DFT results

orthorhombic Am₂Ba₃O₅Te (Pmmm, No. 47) was studied in r2SCAN, where its volume equals 22.4 Å³/atom. rhombohedral Li₂Na₂P₂Sr (R3̄m, No. 166) was studied in HSE06, where its calculated least direct gap equals 1.91 eV. tetragonal BO₄V (I4̄, No. 82) was studied in r2SCAN, where its density equals 2.49 g/cm³ and its cohesive energy equals 6.19 eV/atom. Within r2SCAN, GdTiGe (P4/nmm) is found to have a density of 7.16 g/cm³, an energy above competing phases of 6 meV/atom, a cohesive energy of 4.99 eV/atom and a states at Fermi level of 0.34 per eV per atom. Within PBE, orthorhombic BCo (Pnma, No. 62) is found to have a density of 7.13 g/cm³, a cohesive energy of 5.73 eV/atom and a states at Fermi level of 0.78 per eV per atom. Experiment gives it a density of 7.25 g/cm³ (orthorhombic). tetragonal As₂MgMn₃ (P4/nmm, No. 129) was studied in r2SCAN, where its largest atomic moment equals 4.11 μB, its magnetisation equals 0.34 T, its size of the spin polarisation at Fermi level equals 85 % and its lead of parallel spins over the best other order equals -130 meV per magnetic atom. Within PBE+U, triclinic CrLa₂O₈Tc (P1̄, No. 2) is found to have a largest atomic moment of 2.31 μB, a magnetisation of 0.00 T and a lead of parallel spins over the best other order of -27 meV per magnetic atom. monoclinic Fe₂MnN₄Si (C2, No. 5) was studied in r2SCAN, where its volume equals 10.8 Å³/atom.